First-principles data

- tetragonal Ta4WRu [P4/mmm, tetragonal]: DFT (PBEsol) (remark: without LO-TO splitting) top zone-centre optical mode 206 1/cm